## Zn3(AsO4)2 in P21/c, monoclinic, at 300 K
r2SCAN meta-GGA results
lattice thermal conductivity (a): 1.5 W/(m K)
lattice thermal conductivity (b): 1.0 W/(m K)
lattice thermal conductivity (c): 1.3 W/(m K)